Calculated properties

We ran DFT-r2SCAN on Ba2Ag2F7 [C2/m] and found that its mean spins with what they induce (Ag) is 0.50 μB. When VHfCa₂O₆ [No. 14] is calculated with r²SCAN+U, the mean spins with what they induce (V) is 1 μB. When Cr₂NiS₄ [No. 12] is calculated with DFT-r2SCAN, the mean spins with what they induce (Ni) is 1.67 μB and the mean spins with what they induce (Cr) is 2.8 μB. When TaCrCa₂O₆ [No. 87] is calculated with r²SCAN+U, the mean spins with what they induce (Cr) is 3 μB. When GaCoHo [No. 62] is calculated with DFT-r2SCAN, the mean spins with what they induce (Co) is 1.07 μB. We ran r²SCAN+U on TcCoF₆ [No. 148] and found that its mean spins with what they induce (Co) is 3 μB and its mean spins with what they induce (Tc) is 3 μB. We ran r²SCAN+U+rVV10 on WNa₂Cl₆ [No. 14] and found that its mean spins with what they induce (W) is 2 μB. When ordered ZrFeRhGa₀.₅Al₀.₅ [No. 115] is calculated with DFT-r2SCAN, the mean spins with what they induce (Fe) is 2.29 μB. We ran r²SCAN+U on RuFeBa₄O₈ [No. 65] and found that its mean spins with what they induce (Fe) is 5 μB and its mean spins with what they induce (Ru) is 3 μB. When PdV₆As [No. 200] is calculated with DFT-r2SCAN, the mean spins with what they induce (V) is 0.48 μB. We ran r²SCAN+U on EuGe₃ [No. 194] and found that its mean spins with what they induce (Eu) is 7.02 μB. When PaCoBiO₅ [No. 15] is calculated with r²SCAN+U, the mean spins with what they induce (Co) is 3 μB. We ran DFT-r2SCAN on AlFeMn₂ [No. 99] and found that its mean spins with what they induce (Fe) is 2.63 μB. When CoBaF₄ [No. 9] is calculated with r²SCAN+U, the mean spins with what they induce (Co) is 3 μB. When CrGeMoO₆ [No. 102] is calculated with r²SCAN+U, the mean spins with what they induce (Cr) is 3 μB and the mean spins with what they induce (Mo) is 1 μB. When MoNaF₆ [No. 12] is calculated with r²SCAN+U, the mean spins with what they induce (Mo) is 1 μB.